Simulation summary

orthorhombic K2SnCl4·H2O (Pnma) by DFT-r2SCAN -> mean atoms-in-molecules (AIM) charge on K 0.87 e, mean atoms-in-molecules (AIM) charge on Sn 1.29 e, mean atoms-in-molecules (AIM) charge on O -1.24 e, mean atoms-in-molecules (AIM) charge on H 0.60 e, mean atoms-in-molecules (AIM) charge on Cl -0.75 e
rhombohedral Rh4BiGd3O14 (R-3m) by DFT-r2SCAN -> mean atoms-in-molecules (AIM) charge on Gd 2.18 e, mean atoms-in-molecules (AIM) charge on Bi 2.09 e, mean atoms-in-molecules (AIM) charge on Rh 1.63 e, mean atoms-in-molecules (AIM) charge on O -1.08 e